Simulation summary

An O atom (neighbours Ga at 1.86 Å (which has 4 O), In at 2.16 Å (5 O), Zn at 2.18 Å (4 O), In at 2.18 Å (4 O); 2.62 Å from the defect) at an O vacancy holding one H (charge +1; as H on metal; the missing O was bonded to 2 In and 1 Zn; nearest metals Zn at 1.9 Å, In at 2.1 Å, In at 2.3 Å, Ga at 3.2 Å and Ga at 3.3 Å) in amorphous phase of InGaZnO₄ (270 K/ps quench) was studied in r²SCAN ΔSCF (remark: not checked against measurements; a learned potential made the glass; without the cell's charged background, about 0.2 eV higher per unit of positive charge), where its core-level O 1s binding-energy shift (relative to its element's mean in the defect-free film) equals 0.36 eV.

An O atom (in a molecule with no bond to the surface; bonded to S; accepting 2 H bonds from O) of intact adsorbed MeSO3H on silanol-terminated SiO₂ (α-cristobalite, (101) face) with 4.9 single ≡Si–OH sites per nm² (adsorbed at an areal density of 0.61/nm²) was studied in PBEsol ΔSCF on r²SCAN+rVV10 geometries (remark: not checked against measurements), where its core-level O 1s binding-energy shift (relative to O bonded to S in gaseous MeSO3H) equals -0.54 eV.